Formula  Space group  Functional  Result
Br1 Cl2 Mn1  C2/m  r2SCAN+U+rVV10  ⟨μ_spin(Mn)⟩ including induced moments 4 Bohr magnetons
Ti3ZnB4  Pmmm  r2SCAN  ⟨q_Bader⟩(Ti) 1.45 e; ⟨q_Bader⟩(Zn) -0.66 e; ⟨q_Bader⟩(B) -0.92 e
intermetallic Ni2PdGa3  P4/mmm  r2SCAN  imaginary part of the interband dielectric function at 0.5 eV 36; imaginary part of the interband dielectric function at 0.75 eV 9.6; imaginary part of the interband dielectric function at 1 eV 3.8; imaginary part of the interband dielectric function at 1.25 eV 3.5; imaginary part of the interband dielectric function at 1.5 eV 5.1; imaginary part of the interband dielectric function at 2 eV 9.4
Zr4RhGa  I422  r2SCAN  unscreened plasma energy of the conduction electrons 3.09 eV; lowest principal unscreened plasma frequency 2.27 eV; position of the lowest plasmon resonance 16.59 eV; −Re(ε)/Im(ε) at a wavelength of 633 nm 0.37; fraction of incident sunlight absorbed by an opaque specimen 36 %; visible light transmission (VLT) through a 10 nm film 26 %
KGe3TaO9  P-6c2  r2SCAN  modulus of elasticity in shear 38.3 GPa; Young modulus 97.1 GPa; Poisson coefficient 0.27; crystal density 4.47 g/cm^3; inverse volume compressibility 65.5 GPa; A_U 0.41
Cd1 Ni1 O6 Te2  P1  r2SCAN+U  conduction-band density-of-states effective mass 2.2 m0; 300 K effective density of conduction-band states N_C 8.4e+19 cm⁻³; energy offset of the next same-spin conduction band 0.21 eV; m_h* 1.8 m0; DOS effective mass m*_DOS (holes) 1.8 m0; N_v at room temperature 6.3e+19 cm⁻³
Ge2 La6 P1 Se3  C2/m  r2SCAN+rVV10  L* 60; CIELAB red-green coordinate a* 1; colour coordinate b* -6; CIELAB chroma 6
γ-germanium telluride  -  r2SCAN with spin–orbit coupling  SOC-induced valence-band spin splitting 0.00 meV; α (VB spin splitting) 0.00 eV Å; conduction band spin-splitting energy 0.00 meV; linear spin-splitting coefficient of the conduction band 0.00 eV Å
Mn3InI8  R-3m  r2SCAN+U+rVV10  calculated bandgap 0.0 eV
YSi (yttrium monosilicide)  Pnma  r2SCAN  C44 65.2 GPa; C55 66.4 GPa; C66 96.1 GPa
Sc3RhZn3Ge2 (scandium rhodium zinc germanide)  P-62m  r2SCAN  electric field gradient V_zz at Sc 1.17 ×10²¹ V/m²; electric field gradient asymmetry η at the scandium nucleus 0.09; Sc quadrupolar coupling constant C_Q (absolute value) 6.22 MHz; frequency of the uppermost Sc NQR line 1.33 MHz; electric field gradient V_zz at Rh 1.41 ×10²¹ V/m²; electric field gradient asymmetry η at the rhodium nucleus 0.00
K3PO4·7H2O  P2_1  r2SCAN with spin–orbit coupling  SOC-induced valence-band spin splitting 0.00 meV; conduction band spin-splitting energy 0.00 meV
Co3Te2Se2  C2/m  r2SCAN  3d-projected electron count per Co site in the occupied bands 7.8; DOS-weighted average of E − E_F over occupied Co 3d states -1.99 eV; 5s-projected electron count per Te site in the occupied bands 1.8; DOS-weighted average of E − E_F over occupied Te 5s states -12.03 eV; 5p-projected electron count per Te site in the occupied bands 4.3; DOS-weighted average of E − E_F over occupied Te 5p states -3.88 eV
intermetallic CaHf4Rh5  P4/mmm  r2SCAN  formation energy -0.9 eV atom⁻¹
intermetallic BaTlBi  P3m1  r2SCAN shifted to the HSE06 gap with spin–orbit coupling  ordinary-ray index of refraction at a wavelength of 589 nm 3.56; c-axis refractive index at 589 nm 3.55
intermetallic Sr2Ir2Al3  C2/m  r2SCAN  DOS at the Fermi level 0.51 per eV per atom
Na2 Pa1 Sb2 Se6  C2/m  r2SCAN+rVV10  energy above the ground-state hull 45 meV atom⁻¹; atomization energy per atom 3.78 eV atom⁻¹; crystal density 5.39 g/cm^3; heat of formation with spin-orbit effects included -0.958 eV atom⁻¹
V12Ga3P  Pmmm  r2SCAN  ρ × λ (worst axis) 23.0 ×10⁻¹⁶ Ω m²
SbF3 (antimony trifluoride)  P2_12_12_1  r2SCAN  first-neighbor distance r(Sb–F) 1.95 angstrom
intermetallic CaLaY4  C2/m  r2SCAN  Drude plasma frequency 1.79 eV; RMS Fermi velocity 2.21 ×10⁵ m/s; ρ·λ 35.5 ×10⁻¹⁶ Ω m²; lowest free-carrier plasma energy 1.32 eV; ħω_p (max) 2.27 eV; ρ_0λ along the best axis 23.4 ×10⁻¹⁶ Ω m²
Sr2ZnAl2  C2/m  r2SCAN  modulus of elasticity in shear 22.8 GPa; Young modulus 56.6 GPa; Poisson coefficient 0.24; crystal density 3.55 g/cm^3; inverse volume compressibility 36.2 GPa; A_U 0.37
Li2SrNpSe4  P2/m  r2SCAN shifted to the HSE06 gap  zero-frequency electronic refractive index 2.44; ε_∞ 5.96; 589 nm refractive index 2.82; long-wavelength birefringence 0.179; Δn(589 nm) 0.292; direct optical absorption onset E_onset at 1 μm⁻¹ 2.09 eV
AgCoRuF6 (silver cobalt ruthenium fluoride)  P-31c  r2SCAN+U  first-neighbor distance r(Ru–F) 2.01 angstrom; first-neighbor distance r(Co–F) 2.05 angstrom; first-neighbor distance r(Ag–F) 2.44 angstrom
Ca5MnP4 (calcium manganese phosphide)  Cm  r2SCAN  largest magnetic moment from the spin density integrated over an atomic sphere 3.99 Bohr magnetons